First-principles data

Formula & Space group & Theory & Lowest optical phonon frequency at Γ (imaginary shown as negative) [cm-1] \\
\hline
CdCu2I4 & I-42m & GGA-PBEsol & 44.96 \\
tetragonal Fe3Rh5 & P4/mmm, no. 123 & PET-OMat-S (machine-learned potential) & 86.74 \\
trigonal Zn3Hg3S4Te2 & P3m1, no. 156 & MACE-MPA-0 (machine-learned potential) & 13.16 \\
monoclinic ordered Zn2SnS1.5Se1.5 & Cm, no. 8 & GGA-PBEsol & 29.13 \\
tetragonal Nb5W4Cr & P4/mmm, no. 123 & SevenNet-l3i5 (machine-learned potential) & 38.09 \\
rhombohedral ordered TiGa0.5Al1.5 & R-3m, no. 166 & HSE03 & 77.77 \\
monoclinic Ba4Zn2N2AsP & Pm, no. 6 & MACE-MPA-0+D3(BJ) (machine-learned potential) & 49.80 \\
Ba2CuCl6 & I4/mmm & SevenNet-0 (machine-learned potential) & 19.35 \\